compound  system  method  remark  result
O interstitial in low-density amorphous InGaZnO4 (5.53 g/cm³)  at a site where it rests at charge 0 as a peroxide ion, with O bonded to Zn at 2.06 Å, Ga at 2.28 Å, In at 2.38 Å, and O bonded to Zn at 2.01 Å, In at 2.19 Å  DFT-r2SCAN  a learned potential made the glass; not checked against measurements, and a related check on crystals missed; the RPA puts such levels lower in energy; one site in one model  (0/-2) thermodynamic transition level below the conduction band edge 0.71 eV
CuAu-type In0.5Ga0.5As  Sc replacing Ga (Sc_{Ga}), In and Ga in alternate (001) planes (the real alloy is mostly random), charge 0, atom: As with 1 Ga at 2.45 Å, 1 Sc at 2.62 Å and 2 In at 2.62 Å, 2.6 Å from the defect  r²SCAN ΔSCF  such values missed their lab check; one k-point can split like atoms by about 0.3 eV  As 3d binding energy shift with respect to the pristine bulk -0.28 eV; initial-state contribution to the As 3d core-level shift relative to the perfect crystal -0.36 eV; final-state relaxation contribution to the As 3d BE shift from the perfect-lattice value 0.08 eV